near-interface Ga dangling bond (three N neighbours) with an extra F, SiO2 on GaN(1-100), 0.6 Å into the GaN from interface 1 by hybrid DFT (HSE06) (remark: one site in one model; the site was built around H, so may be tight; a lower structure may be missing; not checked against measurements) -> binding energy (positive if bound) relative to interstitial F 5.2 Å into the GaN (Fermi level at the VBM of GaN) 3.34 eV, binding energy (positive if bound) relative to interstitial F 5.2 Å into the GaN (Fermi level at mid-gap of GaN) 3.34 eV, binding energy (positive if bound) relative to interstitial F 5.2 Å into the GaN (Fermi level at the CBM of GaN) 2.98 eV